Q: What does rev-vdW-DF2 give for adsorbed SiF4 on the mixed Ru/Si-terminated (110) surface of CsCl-type RuSi with a precoverage of 14.4 Si atoms per nm² (surface cell area 0.97 nm²)?
A: The fluorine–silicon bond length in the adsorbate is 1.57 angstrom.